rutile SnO2 (space group No. 136), substitutional zinc on the tin site (ZnSn), charge +1, spin 3/2, about Cs symmetry, nucleus: Sn with 6 O at 2.01 to 2.15 Å, 2.15 Å from the atom with the most spin, mean of 2 alike | r²SCAN on HSE06 geometries (remark: a lower, rearranged state exists; the isotropic part lacks core polarization) | Fermi contact term of the ¹¹⁹Sn hyperfine interaction: 55.9 MHz | axial component b of the tin-119 hyperfine tensor (A∥ = A_iso + 2b): 1.81 MHz